Simulation summary

When O₆Sr₂TcZr in P4/mmm, no. 123 is calculated with r²SCAN, the average volume per atom is 13.4 Å³/atom.
We ran r²SCAN on Bi4MnS7 in C2/m and found that its G is 22.6 GPa, its Young's modulus is 56.5 GPa, its Poisson's ratio (μ) is 0.25, its mass density is 6.21 g/cc, its bulk modulus is 36.5 GPa and its universal anisotropy is 1.2.